DFT results

Q: What does HSE06 on r2SCAN+rVV10 geometries give for a vacuum-separated HfO2 (100) slab containing 6 cation layers and constructed from the monoclinic structure (space group P21/c) (bare 2×1 slab) (remark: not checked against measurements)?
A: The surface formation energy (mean of both faces) is 1.82 J m⁻², the energy difference E − E_m (m: bulk monoclinic P21/c phase) is 515.5 meV per cation and the magnitude of the vacuum-level step across the film is 0.00 eV.

Task: estimate the RPBE on rescaled PBEsol geometries result for the (2-1-10) surface of Ru in P63/mmc (unreconstructed, terrace ending in a close pair of planes, vicinal to (10-10), lowest-energy edge termination in PBEsol, whose least coordinated atom is Ru with 7 neighbours) (remark: not checked against measurements).
Answer: surface formation energy 3.11 J m⁻²

Q: What does LDA on r2SCAN+rVV10 geometries give for a free-standing (110) film of 3 cation layers cut from rock salt (Fm-3m) MgO (bare) (remark: not checked against measurements)?
A: The surface formation energy (mean of both faces) is 2.67 J m⁻², the energy relative to the bulk rock salt (Fm-3m) phase is 1379.2 meV per cation and the magnitude of the vacuum-level step across the film is 0.00 eV.

Task: estimate the PBEsol on r2SCAN+rVV10 geometries result for an unsupported (111) nanosheet comprising 10 cationic layers of orthorhombic Pca21-ZrO2 (polar along c, F⁻ addition (positive face) paired with O-to-F exchange (negative face), 1 of each per cell, in-plane area 46 Å²) (remark: not checked against measurements).
Answer: surface formation energy (mean of both faces, relative to the crystal and free HF and H2O at 0 K) 0.77 J m⁻², E − E_ref (ref.: bulk monoclinic P21/c with isolated HF and H2O at 0 K) 162.8 meV per cation, ΔE_bulk of the parent phase relative to the m-phase (P21/c) 52.3 meV per cation, energy change relative to the clean slab per surface charge pair added, with HF uptake and H2O release (negative if favourable) -3.788 eV and vacuum level step across the film (positive-polarization side minus negative-polarization side) 0.35 eV